cubic pyrochlore calcium pyrotantalate by a search for surface states (r2SCAN) (remark: a learned potential puts a cut that couldn't be used 0.17 J/m² lower) -> theoretical reach of empty surface states into the gap 2.07 eV, theoretical reach of filled surface states into the gap 0.03 eV, theoretical part of the gap that surface states fill 2.10 eV
Bi16GeO19(SO3)7 (space group P1) by hybrid DFT (HSE06) -> theoretical least direct gap 3.80 eV, theoretical band gap with spin-orbit coupling 3.04 eV, density 7.55 g/cm³, energy above competing phases 77 meV/atom
Ni2VTe3 (space group P21/m) by r2SCAN+rVV10 -> formation energy -0.34 eV/atom
La5B2N6 (310) (space group C2/m) by DFT (r2SCAN) -> surface energy 1.13 J/m2
cubic Laves phase SrPt2 by DFT (r2SCAN) -> bulk modulus 131 GPa
BaAc5Se8 (barium actinium selenide) (space group I-4) by r2SCAN+rVV10 -> shear modulus 28 GPa, Young's modulus 73 GPa
Hf3Se4 (hafnium selenide) (space group P63/m) by r2SCAN+rVV10 -> magnetic moment 0.00 μB/atom
Hg7Cd4PdTe8S4 (space group P1) by r2SCAN+rVV10 -> formation energy -0.28 eV/atom
monoclinic gadolinia by r2SCAN (on a learned potential's structures, which DFT didn't relax again where its forces were small, with any size correction from that potential's own relaxations) (remark: here with no correction for the supercell's size) -> migration barrier for O by vacancies along the easiest path 0.37 eV
Ta-Ni compound Ta2Ni3 (space group I4/mmm) by DFT (r2SCAN) -> magnetic moment 0.21 μB/atom
magnesium hafnate (space group R3c) by DD-RSH-CAM with spin-orbit coupling -> theoretical band gap 8.30 eV
HfTaC (hafnium tantalum carbide) (space group Pnma), (001) face by DFT (r2SCAN) -> work function 3.86 eV
C3S2 (space group Cmce) by r2SCAN+rVV10 -> lattice energy 52.2 kJ/mol
Rb2NpO4 (rubidium neptunium oxide) (space group I4/mmm) by r2SCAN+U -> theoretical band gap 2.20 eV
Cs2AgNbTe4 (cesium silver niobium telluride) (space group Fddd), (001) face by r2SCAN+rVV10 -> ionization potential 4.44 eV
Ba-Ag-Sn compound BaAg6Sn2 (space group P4/mmm) by r2SCAN+rVV10 -> magnetic moment 0.00 μB/atom
chromium titanium aluminum carbide (10-10) (space group P63/mmc) by DFT (r2SCAN) -> work function 4.27 eV
Sr2Pb3O8 (strontium lead oxide) (space group C2/m), (100) face by DD-RSH-CAM, as a correction to r2SCAN -> ionisation energy by DD-RSH-CAM 5.39 eV, electron affinity by DD-RSH-CAM 1.72 eV
β-silicon nitride by hybrid DFT (HSE06) -> theoretical band gap 5.77 eV [experiment: Si3N4 (amorphous): band gap 5.0 eV (298 K)]
ordered Hg0.5Cd0.5Te (01-15) (space group R3m) by r2SCAN+rVV10 (remark: may be polar) -> surface energy 0.39 J/m2
BaAg2SnS4 (barium silver tin sulfide) (space group I222) by DD-r2SCANH with spin-orbit coupling -> excess of the least direct gap over the band gap by DD-r2SCANH 0.51 eV
LiCd2InSe4 (lithium cadmium indium selenide) (space group Cm), (11-1) face by DFT (r2SCAN) -> surface energy 0.36 J/m2
TbNiBi (space group F-43m) by hybrid DFT (HSE06) (remark: 4f levels left out) -> theoretical band gap 0.33 eV
pyrochlore Gd2Mo2O7 by r2SCANh -> theoretical band gap 0.44 eV
AgZn3InS5 (space group P1) by G0W0 with spin-orbit coupling -> theoretical band gap 2.60 eV
KSbO3 (space group R-3), (0001) surface by r2SCAN+rVV10 -> semilocal electron affinity 0.59 eV, semilocal ionisation energy 4.18 eV
HfNb2C3 (hafnium niobium carbide) (space group Immm) by DFT (r2SCAN) -> volume 11.6 Å³/atom
scheelite-type thorium germanate (103) by DFT (r2SCAN) -> surface energy 1.24 J/m2
LaAu (space group Cmcm), (010) surface by DFT (r2SCAN) (remark: on (010), N next to La, H to Au and La) -> barrier to splitting adsorbed NH3 in r2SCAN 0.76 eV, transition-state energy for splitting NH3 in r2SCAN -0.039 eV
Sc3InS6 (scandium indium sulfide) (space group R3) by hybrid DFT (HSE06) -> theoretical least direct gap 2.85 eV, theoretical band gap with spin-orbit coupling 2.39 eV, density 3.43 g/cm³, energy above competing phases 49 meV/atom
Na-Hg-Bi compound Na6HgBi5 (space group Cmmm) by r2SCAN+rVV10 -> magnetic moment 0.00 μB/atom
Co2ZnB (cobalt zinc boride) (space group C2/m) by r2SCAN+rVV10 -> bulk modulus 197 GPa